First-principles data

Calculations on In₂GaN₃ (P3̄m1) (under 15 GPa pressure) with DD-r2SCANH yield a calculated E_g (direct) of 2.410 eV. Calculations on MgGa2SnN4 (Pmm2) with HISS yield a calculated E_g (direct) of 2.669 eV, an isotropic shear modulus μ (Hill approximation) of 90.74 GPa, a Hill-averaged Young's modulus of 231.7 GPa, a Poisson's ratio (Voigt–Reuss–Hill average) of 0.277, a polycrystalline longitudinal sound velocity of 7.191 km/s and a polycrystalline transverse sound velocity of 3.996 km/s. With HISS, we obtain for ordered In₀.₂₅Al₀.₇₅P (Amm2) a calculated E_g (direct) of 2.464 eV. Calculations on ordered Sc₀.₅Al₀.₅N (R3̄m) with HSE06 yield a calculated E_g (direct) of 2.688 eV. With HSE06, we obtain for rhombohedral BaBiO₃ (under +1.12% shear between [11̄00] and [0001]) (remark: doubtful: the cells may differ in a second way, such as a distortion that only some of them made, so their differences needn't come from the stated change) a calculated E_g (direct) of 2.028 eV, an E(ε) − E(0) of -0.342 meV/atom and a shear stress τ of 0.263 GPa. With revM06, we obtain for chalcopyrite CuInTe₂ ((110) in-plane biaxial strain of -1%) a calculated E_g (direct) of 2.513 eV. When unstrained CuInTe2 (chalcopyrite, I-42d) is measured, the band gap is 0.95 eV (298 K). Calculations on alpha-AgGaO₂ ((0001) in-plane biaxial strain of -2%) with HSE06 yield a calculated E_g (direct) of 3.373 eV. In experiments on unstrained AgGaO2 (β, cristobalite structure, Pna21), the band gap is 2.18 eV. Calculations on half-Heusler HfPtGe (F4̄3m) (under 15 GPa pressure) with TASK yield a calculated E_g (direct) of 2.696 eV.